Computed values

LDA (VWN) predicts that Mg2HgMnTe4 (space group P3m1) (remark: not the ground state; doubtful: the gap is so narrow that the bands may be inverted) has a hole effective mass (harmonic mean over directions) of 0.213 m0.